Calculated properties

formula, system, theory, remark, result
non-crystalline In–Ga–Zn oxide with [In]:[Ga]:[Zn] = 2:1:2, "O atom (neighbours Ga at 1.85 Å (which has 4 O), Ga at 1.87 Å (4 O), Zn at 2.09 Å (3 O); 3.16 Å from the defect) at an O vacancy (charge 0; the missing O was bonded to 1 In, 1 Ga and 2 Zn; nearest metals Zn at 1.6 Å, Ga at 1.8 Å, Zn at 1.8 Å, In at 2.9 Å and Zn at 3.4 Å)", DFT (r2SCAN), such values missed their lab check; a learned potential made the glass, C_Q(¹⁷O) 5.24 MHz; quadrupolar asymmetry 0.17
amorphous InGaZnO₄ with a low mass density of 4.75 g cm⁻³, "O atom (bonded to 1 In and 2 Ga; 2.74 Å from the defect) at interstitial H (charge -1; as a hydroxyl; nearest metals Zn at 2.5 Å, In at 2.6 Å, Zn at 2.6 Å, In at 3.0 Å and Zn at 3.0 Å)", LAK on r2SCAN geometries, "such values missed their lab check; a learned potential made the glass; it may ionize in a larger cell; metals trap two of the electrons, and in HSE06 such forms are almost never as stable as charge +1", C_Q(¹⁷O) 4.34 MHz
non-crystalline In–Ga–Zn oxide with [In]:[Ga]:[Zn] = 1:3:2, "O atom (bonded to 2 Ga and 1 Zn; 2.64 Å from the defect) at an O vacancy holding one H (charge -1; as H on metal; the missing O was bonded to 3 Ga; nearest metals Ga at 1.4 Å, In at 2.1 Å, Zn at 2.4 Å, Ga at 3.3 Å and Ga at 3.4 Å)", DFT (r2SCAN), "such values missed their lab check; a learned potential made the glass; metals trap two of the electrons, and in HSE06 such forms are almost never as stable as charge +1", C_Q(¹⁷O) 4.74 MHz; quadrupolar asymmetry 0.30
non-crystalline In–Ga–Zn oxide with [In]:[Ga]:[Zn] = 2:1:1, "O atom (bonded to 3 In; 3.10 Å from the defect) at an O vacancy (charge +2; the missing O was bonded to 2 In and 1 Zn; nearest metals In at 2.5 Å, In at 2.5 Å, Zn at 2.6 Å, Ga at 2.7 Å and Ga at 3.4 Å)", HSE06 on r2SCAN geometries, such values missed their lab check; a learned potential made the glass, C_Q(¹⁷O) 4.91 MHz
amorphous In-Ga-O with In:Ga = 1:1, "O atom (bonded to 2 In and 1 Ga; 2.74 Å from the defect) at an O vacancy holding one H (charge +1; as H on metal; the missing O was bonded to 2 In and 1 Ga; nearest metals Ga at 1.7 Å, In at 2.1 Å, In at 2.8 Å, Ga at 3.1 Å and Ga at 3.2 Å)", HSE06 on r2SCAN geometries, such values missed their lab check; a learned potential made the glass, C_Q(¹⁷O) 5.16 MHz
amorphous In-Ga-Zn oxide (In:Ga:Zn = 1:2:1), "O atom (bonded to 1 In, 1 Ga and 1 Zn; to 2 In, 1 Ga and 1 Zn without the defect; 2.78 Å from the defect) at an O vacancy (charge +2; the missing O was bonded to 1 In, 1 Ga and 1 Zn; nearest metals Zn at 2.1 Å, Ga at 2.7 Å, In at 2.9 Å, Zn at 3.4 Å and Ga at 3.5 Å)", HSE06 on r2SCAN geometries, such values missed their lab check; a learned potential made the glass; includes a lasting rearrangement of the glass, C_Q(¹⁷O) -3.01 MHz
non-crystalline In–Ga–Zn oxide with [In]:[Ga]:[Zn] = 5:1:6, "O atom (bonded to 2 In and 1 Zn; to 2 In, 1 Ga and 1 Zn without the defect; 2.67 Å from the defect) at an O vacancy holding one H (charge -1; as H on metal; the missing O was bonded to 1 In, 1 Ga and 2 Zn; nearest metals Zn at 2.0 Å, In at 2.1 Å, Zn at 2.3 Å, Ga at 2.4 Å and Zn at 2.9 Å)", HSE06 on r2SCAN geometries, "such values missed their lab check; a learned potential made the glass; it may ionize in a larger cell; metals trap two of the electrons, and in HSE06 such forms are almost never as stable as charge +1", C_Q(¹⁷O) 5.60 MHz
non-crystalline In–Ga–Zn oxide with [In]:[Ga]:[Zn] = 1:1:4, "O atom (bonded to 1 In, 1 Ga and 1 Zn; 3.21 Å from the defect) at an O vacancy (charge 0; the missing O was bonded to 2 Ga and 1 Zn; nearest metals Ga at 1.4 Å, Ga at 1.6 Å, Zn at 1.7 Å, Ga at 3.1 Å and Ga at 3.5 Å)", DFT (r2SCAN), such values missed their lab check; a learned potential made the glass, C_Q(¹⁷O) 5.19 MHz; quadrupolar asymmetry 0.05
glassy Ga₂O₃, "O atom (bonded to 3 Ga; 2.53 Å from the defect) at interstitial H (charge +1; as a hydroxyl; nearest metals Ga at 2.3 Å, Ga at 2.3 Å, Ga at 2.8 Å, Ga at 2.8 Å and Ga at 3.2 Å)", HSE06 on r2SCAN geometries, such values missed their lab check; a learned potential made the glass, C_Q(¹⁷O) 6.86 MHz
amorphous In-Ga-Zn oxide (In:Ga:Zn = 1:1:2), "O atom (bonded to 1 In, 1 Ga and 2 Zn; 2.93 Å from the defect) at an O vacancy holding one H (charge +1; as H on metal; the missing O was bonded to 1 Ga and 2 Zn; nearest metals Ga at 1.8 Å, Zn at 2.0 Å, Zn at 2.5 Å, Zn at 3.5 Å and Zn at 3.7 Å)", DFT (r2SCAN), such values missed their lab check; a learned potential made the glass, C_Q(¹⁷O) 2.35 MHz; quadrupolar asymmetry 0.65
amorphous In-Zn-O with In:Zn = 1:2, "O atom (bonded to 2 In and 2 Zn; 3.04 Å from the defect) at interstitial H (charge -1; as H on metal; nearest metals Zn at 1.7 Å, Zn at 1.8 Å, In at 2.1 Å, Zn at 3.1 Å and Zn at 3.7 Å)", LAK on r2SCAN geometries, such values missed their lab check; a learned potential made the glass; usually not the lowest form at this charge, C_Q(¹⁷O) 3.22 MHz
non-crystalline In–Ga–Zn oxide with [In]:[Ga]:[Zn] = 4:2:3, "O atom (bonded to 2 In, 1 Ga and 1 Zn; 3.55 Å from the defect) at an O vacancy holding one H (charge -1; as H on metal; the missing O was bonded to 2 In and 2 Ga; nearest metals In at 1.5 Å, Zn at 1.7 Å, In at 2.3 Å, Ga at 2.8 Å and Ga at 3.7 Å)", DFT (r2SCAN), "such values missed their lab check; a learned potential made the glass; metals trap two of the electrons, and in HSE06 such forms are almost never as stable as charge +1", C_Q(¹⁷O) 2.14 MHz; quadrupolar asymmetry 0.67
amorphous In-Zn-O with In:Zn = 1:1, "O atom (neighbours Zn at 1.98 Å (which has 4 O), Zn at 2.00 Å (4 O), Zn at 2.06 Å (4 O), In at 2.17 Å (5 O); 2.73 Å from the defect) at an O vacancy (charge 0; the missing O was bonded to 3 In; nearest metals In at 1.8 Å, In at 1.9 Å, In at 2.7 Å, Zn at 3.0 Å and Zn at 3.3 Å)", LAK on r2SCAN geometries, such values missed their lab check; a learned potential made the glass, C_Q(¹⁷O) -2.12 MHz; quadrupolar asymmetry 0.61
amorphous In-Ga-Zn oxide (In:Ga:Zn = 1:3:6), "O atom (bonded to 2 Ga and 2 Zn at 1.90 to 2.12 Å), defect-free, quenched sample 4", r2SCAN with semicore states, "such values missed their lab check; a learned potential made the glass; the sign means little, as η is near 1", C_Q(¹⁷O) 2.20 MHz
non-crystalline In–Ga–Zn oxide with [In]:[Ga]:[Zn] = 4:1:1, "O atom (bonded to 2 In and 1 Ga at 1.85 to 2.17 Å), defect-free quenched configuration #2", HSE06 on r2SCAN geometries, such values missed their lab check; a learned potential made the glass, C_Q(¹⁷O) 4.68 MHz
non-crystalline In–Ga–Zn oxide with [In]:[Ga]:[Zn] = 3:1:2, "O atom (bonded to 1 In, 1 Ga and 1 Zn; 3.17 Å from the defect) at an O vacancy (charge +2; the missing O was bonded to 3 In and 1 Zn; nearest metals In at 2.4 Å, In at 2.5 Å, In at 2.6 Å, Zn at 2.8 Å and In at 3.5 Å)", HSE06 on r2SCAN geometries, such values missed their lab check; a learned potential made the glass, C_Q(¹⁷O) -3.48 MHz
amorphous In-Zn-O with In:Zn = 1:5, "O atom (bonded to 1 In and 3 Zn; 2.97 Å from the defect) at interstitial H (charge +1; as a hydroxyl; nearest metals Zn at 2.3 Å, Zn at 2.4 Å, Zn at 2.4 Å, Zn at 2.5 Å and Zn at 2.9 Å)", LAK on r2SCAN geometries, such values missed their lab check; a learned potential made the glass; includes a lasting rearrangement of the glass, C_Q(¹⁷O) 2.44 MHz
amorphous In-Ga-O with In:Ga = 3:1, "O atom (bonded to 2 In and 1 Ga; 3.61 Å from the defect) at interstitial H (charge -1; as a hydroxyl; nearest metals In at 2.6 Å, In at 2.8 Å, In at 2.8 Å, In at 2.9 Å and Ga at 3.0 Å)", DFT (r2SCAN), "such values missed their lab check; a learned potential made the glass; the structure isn't a minimum in HSE06; it may ionize in a larger cell; metals trap two of the electrons, and in HSE06 such forms are almost never as stable as charge +1; includes a lasting rearrangement of the glass", C_Q(¹⁷O) 5.60 MHz; quadrupolar asymmetry 0.67
non-crystalline In–Ga–Zn oxide with [In]:[Ga]:[Zn] = 2:2:1, "O atom (bonded to 1 In and 2 Ga at 1.86 to 2.20 Å), defect-free quenched configuration #3", HSE06 on r2SCAN geometries, such values missed their lab check; a learned potential made the glass, C_Q(¹⁷O) 6.00 MHz
amorphous In-Zn oxide (In:Zn = 1:3), "O atom (bonded to 2 In and 2 Zn at 1.99 to 2.20 Å), defect-free, quenched sample 1", r2SCAN with semicore states, such values missed their lab check; a learned potential made the glass, C_Q(¹⁷O) 2.20 MHz
non-crystalline In–Ga–Zn oxide with [In]:[Ga]:[Zn] = 10:1:1, "O atom (bonded to 2 In and 1 Ga; 3.69 Å from the defect) at interstitial H (charge +1; as a hydroxyl; nearest metals Zn at 2.4 Å, In at 2.6 Å, Ga at 2.6 Å, In at 2.7 Å and In at 2.8 Å)", HSE06 on r2SCAN geometries, such values missed their lab check; a learned potential made the glass, C_Q(¹⁷O) 4.57 MHz